Computed values

AM05+U predicts that a Lu substitutional on Mo (LuMo) in powellite (calcium molybdate) (Lu doping level: 25%) has a total spin moment per cell of 3 μ_B and a maximum local spin moment of 0.568 μ_B.

HSE06 gives a slab cut parallel to the (001) plane of SrCo4Ge6 (thickness ≈ 8 Å, indices referred to the ordered cell, Si substituted for the outermost Ge) a valence band maximum below the vacuum level of 4.47 eV.

r²SCAN predicts that W substituting for Ga in D019 Mn3Ga in P63/mmc (1 in 6) (remark: not the ground state; doubtful) has an energy of substitution of 1.35 eV.

r2SCAN-L gives a Ge substitutional on Al (GeAl) in LiHfPtAl in #216 (1 out of 8) (remark: doubtful: it includes the strain energy of another functional's geometry) an energy of substitution of 1.52 eV.

HSE06 predicts that Ca5Pd4Au in #123 (remark: doubtful: it includes the strain energy of another functional's geometry) has a formation energy from the elements of -0.75 eV per atom.

PBEsol predicts that a neutral O vacancy (VO) (next to 1 Ru) in Y6RuO12 in #148 (38-atom supercell) has a N(E) within ~0.4 eV of EF of 0.062 states/eV per atom, a near-EF spin polarization of 7.97 %, a total spin moment per cell of 6 μ_B and a maximum local spin moment of 1.707 μ_B.

r²SCAN predicts that a (010)-oriented surface of Rb2CuVS4 in #70 (6.6 Å thick film) has an EA of 2.91 eV.

HSE06 gives a Co substitutional on Pd (CoPd) (4-fold site) in BaPd2P2 in #67 (1 out of 12) (remark: doubtful: the cells may differ in a second way, such as a distortion that only some of them made, so their differences needn't come from the stated change) an energy of substitution of 0.69 eV.

PBEsol predicts that a Sr substitutional on Nb (SrNb) (6-fold site) in Nb3Si2 in #127 (1 out of 18) has a N(E) within ~0.4 eV of EF of 0.538 states/eV per atom.

rVV10 gives Hf3S5Te in P31m an elastic constant C13 of 9.05 GPa, an elastic constant C33 of 33.99 GPa, an elastic constant C44 of 8.41 GPa and an isotropic Poisson ratio (VRH) of 0.232.

r²SCAN gives a (11-20)-oriented surface of L11-ordered AuCu (12.7 Å thick film) a workfunction of 4.69 eV.

MACE-MPA-0 (machine-learned potential) predicts that AgCuNiSn in Ama2 has a formation energy from the elements of 0.00 eV per atom.

PBEsol gives a (110)-oriented surface of YAuCuIn in #216 (4.8 Å thick film) a N(E) within ~0.2 eV of EF of 0.555 states/eV per atom.

HSE06 predicts that a (100)-oriented surface of Cd2SnGeAs4 in #82 (15.1 Å thick film) has a valence band maximum below the vacuum level of 4.96 eV.

optB88-vdW predicts that a neutral Te interstitial (Te_i) in Mo4SSe6Te in #156 (pure-element reservoirs, 48-atom supercell) (remark: doubtful: it includes the strain energy of another functional's geometry) has a formation energy E_f of 3.90 eV.

PBEsol predicts that a (110)-oriented surface of MoMn2Ga in #225 (8.2 Å thick film) has an E_surf of 2.37 J/m2.